r²SCAN predicts that RuO(OH) [P21/c] has a shear modulus G of 96 GPa and a Young's modulus of 249 GPa.
r2SCAN+rVV10 predicts that the bismuth oxytelluride(001) surface [I4/mmm, tetragonal] has a surface energy per unit area of 0.65 J/m2.
r2SCAN, from the Fermi surface gives HoCoSi [Pnma] an average plasma frequency ωp of 2.23 eV.
HSE gives HgGa2SiSb4 [I-42m, tetragonal] a calculated Eg^dir of 0.47 eV.
Meep, on r2SCAN with the gap of HSE06 predicts that SrGe4O9 [P321, trigonal] has a wire grid polarizer contrast ratio at 193 nm of 4.9 dB and a wire-grid polarizer transmittance at 193 nm of 72 %.
HSE06, on the structure from r2SCAN+U gives Ba2NiUO6 [Fm-3m, cubic] an optical dielectric constant of 4.38.
Boltzmann equation in r2SCAN predicts that ZrSnO4 [Pc, monoclinic] has a relative coherence contribution to the lattice thermal conductivity at room temperature (BTE, r2SCAN) of 4.20 %, a ratio of κL in the most conductive direction to that in the least conductive at room temperature (Boltzmann transport, r²SCAN) of 1.45, a minimum principal component of κph(300 K) from the BTE at the r²SCAN level of 6.19 W m-1 K-1, a ⟨Γ/ω⟩ (phonon BTE, r2SCAN, 300 K) of 1.51 % and a r²SCAN-calculated mean κph at room temperature of 7.9 W m-1 K-1.
r2SCAN+rVV10 gives the lanthanum oxytelluride(001) surface [I4/mmm, tetragonal] a surface energy per unit area of 0.88 J/m2.
PBEsol, with HSE06's band energies gives CdI2-type tin diselenide an electron weighted mobility μw (mobility × DOS mass^(3/2)) of 130 cm² V⁻¹ s⁻¹ and an electron mobility along the c axis of a tetragonal, trigonal or hexagonal crystal of 72 cm² V⁻¹ s⁻¹.
r2SCAN+rVV10 gives magnesium telluride [Pnnm, orthorhombic] a shear modulus G of 11.3 GPa and a Young's modulus of 29.1 GPa.
r2SCAN+rVV10 gives ZnAl2As2Se [Cmc21, orthorhombic] an average volume per atom of 22.6 Å³/atom.
r²SCAN predicts that the cubic scandium oxide(111) surface has a surface energy per unit area of 1.14 J/m2.
GGA-PBEsol gives Os4Si3 [Pnma] an average volume per atom of 12.9 Å³/atom.
r²SCAN predicts that Ca3Rh [C2/m] has a phonon-limited resistivity at room temperature along the most conductive direction (r2SCAN) of 15.98 μΩ cm, a resistivity anisotropy ρ_max/ρ_min (r2SCAN) of 1.49, a ρph(77 K) from Ziman's formula with r2SCAN of 4.02 μΩ cm, a phonon-limited (1/ρ)(dρ/dT) at room temperature from r2SCAN of 0.346 % per K, an electron transport lifetime τtr at room temperature (Drude model, r2SCAN) of 23.7 fs and a plasma energy ħω_p (r2SCAN) of 3.25 eV.
perturbation theory (r2SCAN) predicts that HgW2Se4 [P-3m1] (temperature: 600, bands: hse06, carriers: electrons, doping: 19) has an electronic contribution to the dielectric constant as entered in AMSET of 13.3.
r²SCAN gives Ni2AsSe [P-6m2, hexagonal] a formation energy of -0.27 eV per atom.